Simulation summary

[r2SCAN-D4/SMD//B3LYP-D4 with 12 explicit outer waters] reaction of [MoO(OH)3(H2O)] with C4H6O6 in water to give [MoO(C4H4O6)(OH)(H2O)2] and H2O, ligand, in any protonation state: L-tartrate (remark: not checked against measurements, and ωB97M-V/SMD's mean absolute error on binding constants is 2.5 log units): log K value for the reaction at 25 °C = 4.7
[ωB97M-V/C-PCM//B3LYP-D4 with no outer waters] aqueous complexation of [Hf(OH)2(H2O)6]²⁺ by C10H16N2O8 yielding [Hf(C10H14N2O8)(H2O)2]²⁺ + 6 H2O, ligand, in any protonation state: ethylenediaminetetraacetate (remark: not checked against measurements, and ωB97M-V/SMD's mean absolute error on binding constants is 9.3 log units): log K value for the reaction at 25 °C = 25.1
[DLPNO-CCSD(T)/CBS//B3LYP-D4 plus ωB97M-V/SMD solvation with no outer waters] the aqueous equilibrium [Pt(OH)4(H2O)2] + C3H4N2 ⇌ [Pt(C3H4N2)(OH)4(H2O)] + H2O, ligand, in any protonation state: pyrazole (remark: not checked against measurements, and ωB97M-V/SMD's mean absolute error on binding constants is 9.3 log units): log K value for the reaction at 25 °C = 10.6
[r2SCAN-D4/SMD//B3LYP-D4 with 12 explicit outer waters] aqueous-phase complexation reaction Zr(OH)4(H2O)2 + C4H4O4 ⇌ Zr(C4H2O4)(OH)2(H2O)2 + 2 H2O, ligand, in any protonation state: maleate (remark: not checked against measurements, and ωB97M-V/SMD's mean absolute error on binding constants is 2.5 log units): log K value for the reaction at 25 °C = 6.3
[DLPNO-CCSD(T)/CBS//B3LYP-D4 plus ωB97M-V/SMD solvation with no outer waters] the aqueous equilibrium [Ge(OH)5]⁻ + C6H5NO2 ⇌ [Ge(C6H4NO2)(OH)4]⁻ + H2O, ligand, in any protonation state: picolinate (remark: not checked against measurements, and ωB97M-V/SMD's mean absolute error on binding constants is 9.3 log units): log K value for the reaction at 25 °C = 4.0
[LC-ωPBE-D3(BJ)/SMD//B3LYP-D4 with no outer waters and a literature proton hydration energy] Ru(OH)4(H2O)2(aq) + H⁺ + NO3⁻ = Ru(NO3)(OH)3(H2O)2(aq) + H2O, ligand, in any protonation state: nitrate (remark: not checked against measurements, and ωB97M-V/SMD's mean absolute error on binding constants is 9.3 log units): log K value for the reaction at 25 °C = 4.8
[PBE0-D3(BJ)/SMD//B3LYP-D4 with 12 explicit outer waters] aqueous-phase complexation reaction Ru(OH)4(H2O)2 + C2H2O4 ⇌ RuO(C2O4)(H2O)3 + 2 H2O, ligand, in any protonation state: oxalate (remark: not checked against measurements, and ωB97M-V/SMD's mean absolute error on binding constants is 2.5 log units): log K value for the reaction at 25 °C = 9.0
[ωB97M-V/SMD//B3LYP-D4 with no outer waters] solution-phase exchange [TaOF2(OH)2(H2O)]⁻ + HF ⇄ [TaOF3(OH)(H2O)]⁻ + H2O (solvent: water) (remark: not checked against measurements, and ωB97M-V/SMD's mean absolute error on binding constants is 9.3 log units): log K value for the reaction at 25 °C = 9.8, standard reaction free energy ΔG° at 25 °C = -55.9 kJ mol⁻¹
[PBE0-D3(BJ)/SMD//B3LYP-D4 with 12 explicit outer waters] reaction of [Ti(C2O4)(OH)2(H2O)2] with C2H2O4 in water to give [Ti(C2O4)2(H2O)3] and H2O, ligand, in any protonation state: oxalate (remark: not checked against measurements, and ωB97M-V/SMD's mean absolute error on binding constants is 2.5 log units): log K value for the reaction at 25 °C = 2.2
[PBE0-D3(BJ)/SMD//B3LYP-D4 with 12 explicit outer waters] aqueous equilibrium [TaO(OH)4(H2O)]⁻ + C6H5NO2 ⇌ [TaO(C6H4NO2)(OH)3]⁻ + 2 H2O, ligand, in any protonation state: picolinate (remark: not checked against measurements, and ωB97M-V/SMD's mean absolute error on binding constants is 2.5 log units): log K value for the reaction at 25 °C = 6.9